Simulation summary

Calculations on copper(111) (Fm-3m)/YCu5(0001) (P6/mmm) with r2SCAN+rVV10 yield a work of separation of 3.44 J/m2, a minimum distance across the interface d_min of 2.47 Å and an interfacial contact potential of 0.336 eV. Calculations on hafnium(10-10) (P6_3/mmc)/barium orthotitanate (001) (P2_1/c), lattice match 2 with r2SCAN+rVV10 (remark: this method failed a lab check: work of separation) yield a work of separation of 1.42 J/m2. With dielectric-dependent PBE0, we obtain for amorphous Nb0.7Ti0.3O2.35 on GaN (remark: a learned potential made the glass) a theoretical electronic band gap of the insulating layer of 5.31 eV. Calculations on a Ba4Sb2O(001) (I4/mmm)/strontium oxide (100) (Fm-3m) junction with r2SCAN+rVV10 with HSE06 band edges yield a valence band offset (Ba4Sb2O relative to SrO) of 2.52 eV and a conduction band offset (Ba4Sb2O relative to SrO) of -1.30 eV. Calculations on RbLuO2(10-14) (R-3m)/cuprous oxide (110) (Pn-3m), lattice match 2 with r2SCAN+rVV10 yield a work of separation of 1.32 J/m2, a minimum distance across the interface d_min of 1.83 Å and a dipole potential step across the interface of -2.26 eV. Calculations on CdZnTe2(110) contacted by lithium with r2SCAN with HSE06 band edges (remark: this method failed a lab check: a barrier's change between two contacts on one III–V crystal; this method failed a lab check: a barrier's change between two nitrides or other such compounds on Si or Ge) yield a Schottky barrier height for electrons of -0.287 eV and a Schottky barrier height for holes of 1.76 eV. Calculations on hafnium oxide (100) (P4_2/nmc)/lithium iodide (110) (Fm-3m) with r2SCAN+rVV10 yield a work of separation of 0.987 J/m2, a minimum distance across the interface d_min of 1.82 Å and a dipole potential step across the interface of -0.702 eV. Calculations on phosphorene/indium monoselenide bilayer with r2SCAN+rVV10 with HSE06 band edges (remark: this method failed a lab check: barrier for holes) yield a valence band offset (InSe relative to phosphorene) of -1.08 eV.